DFT results

When Tl3H2Cl [Immm] (at 1.5 GPa) is calculated with CHGNet 0.3.0 (machine-learned potential), the lowest zone-center optical phonon frequency (negative if imaginary) is -34.10 cm⁻¹.